## In2S3 (indium sulphide) (space group R-3c), metal: Li, role: anode
r2SCAN meta-GGA results
average voltage vs. Li down to 0.05 V: 0.84 V
specific capacity for lithium down to 0.05 V: 1206 mAh/g
volume expansion on discharge to 0.05 V vs. Li metal: 199 %

## patronite vanadium tetrasulphide (space group C2/c)
r2SCAN+D4 results
average voltage vs. Li down to 0.05 V: 1.86 V
specific capacity for lithium down to 0.05 V: 1197 mAh/g
volume expansion on discharge to 0.05 V vs. Li metal: 84 %

## Pa2CuO6 (space group Immm)
r2SCAN meta-GGA results
average voltage vs. Li down to 0.05 V: 0.64 V
specific capacity for lithium down to 0.05 V: 517 mAh/g
volume expansion on discharge to 0.05 V vs. Li metal: 54 %

## Nb2CuS4 (space group P3m1)
r2SCAN+rVV10 results
average voltage vs. Li down to 0.05 V: 1.30 V
specific capacity for lithium down to 0.05 V: 568 mAh/g
volume expansion on discharge to 0.05 V vs. Li metal: 84 %

## UTaO5 (space group Pma2)
r2SCAN+rVV10 results
average voltage vs. Li down to 0.05 V: 0.66 V
specific capacity for lithium down to 0.05 V: 537 mAh/g
volume expansion on discharge to 0.05 V vs. Li metal: 59 %

## VUO5 (space group P222_1)
r2SCAN+rVV10 results
average voltage vs. Li down to 0.05 V: 0.88 V
specific capacity for lithium down to 0.05 V: 726 mAh/g
volume expansion on discharge to 0.05 V vs. Li metal: 65 %

## NbTiO4 (space group Cmmm)
r2SCAN meta-GGA results
average voltage vs. Li down to 0.05 V: 0.75 V
specific capacity for lithium down to 0.05 V: 960 mAh/g
volume expansion on discharge to 0.05 V vs. Li metal: 85 %

## NpO5C (space group Imm2)
r2SCAN+rVV10 results
average voltage vs. Li down to 0.05 V: 1.41 V
specific capacity for lithium down to 0.05 V: 815 mAh/g
volume expansion on discharge to 0.05 V vs. Li metal: 60 %

## YScS3 (space group Pnma)
r2SCAN+rVV10 results
average voltage vs. Li down to 0.05 V: 0.51 V
specific capacity for lithium down to 0.05 V: 466 mAh/g
volume expansion on discharge to 0.05 V vs. Li metal: 50 %

## U3O8(OH)2 (space group P-1)
r2SCAN meta-GGA results
average voltage vs. Li down to 0.05 V: 0.88 V
specific capacity for lithium down to 0.05 V: 673 mAh/g
volume expansion on discharge to 0.05 V vs. Li metal: 52 %

## monoclinic MnSb2S4
r2SCAN+rVV10 results
average voltage vs. Li down to 0.05 V: 1.44 V
specific capacity for lithium down to 0.05 V: 879 mAh/g
volume expansion on discharge to 0.05 V vs. Li metal: 115 %

## TiFeO2 (space group R-3m)
r2SCAN+rVV10 results
average voltage vs. Li down to 0.05 V: 0.59 V
specific capacity for lithium down to 0.05 V: 790 mAh/g
volume expansion on discharge to 0.05 V vs. Li metal: 87 %

## U2Sc7S10 (space group Pm), metal: Li, role: anode
r2SCAN meta-GGA results
average voltage vs. Li down to 0.05 V: 0.27 V
specific capacity for lithium down to 0.05 V: 482 mAh/g
volume expansion on discharge to 0.05 V vs. Li metal: 83 %

## ilmenite FeTiO3 (space group R-3)
r2SCAN+rVV10 results
average voltage vs. Li down to 0.05 V: 0.91 V
specific capacity for lithium down to 0.05 V: 1060 mAh/g
volume expansion on discharge to 0.05 V vs. Li metal: 89 %